Computed values

formula; symmetry; case; theory; remark; surface energy [J/m²]
(311)-oriented Ti7Ta2O7N2 surface; Amm2; -; r2SCAN; -; 2.0
(01-14)-oriented MgTi4C2N3 surface; P3m1; -; r2SCAN; -; 1.6
(111)-oriented Na3PtAg2Sn3 surface; Cmc2_1; -; r2SCAN; -; 0.5
(221)-oriented L12 LaPb3 surface; Pm-3m; -; r2SCAN; -; 0.6
BaLa12Mn3Al4S28; P3; (10-11) surface; r2SCAN; -; 0.5
(001)-oriented Ag2CdSiTeSe3 surface; Cm; -; r2SCAN+rVV10; -; 0.4
(321)-oriented Ca3Cu4Zn4 surface; I-43m; -; r2SCAN; -; 1.1
(10-10)-oriented wurtzite aluminum phosphide surface; -; -; r2SCAN; -; 0.9
(010)-oriented Rb13NaMgGe16 surface; P2_1/c; -; r2SCAN; perhaps lowered by a distortion; 0.2
Al3F11; I41/amd; (001) surface; r2SCAN; -; 0.9
aktashite (Cu6Hg3As4S12); -; (11-20)-oriented surface; r2SCAN; may be polar; 0.3
(0001)-oriented Cr2Pt2N surface; P6_3/mmc; no spin; PBEsol; -; 1.5
(20-1)-oriented Ba2AgIn3 surface; Cm; -; r2SCAN; -; 0.5
(0001)-oriented HfTiMo surface; P3m1; -; r2SCAN; -; 2.1
MgAl2CS2; P-3m1; (11-21) surface; r2SCAN+rVV10; -; 0.2
GdAgHg7Cd3Te4Se8; P1; (2-10) surface; r2SCAN+rVV10; perhaps lowered by a distortion; 0.3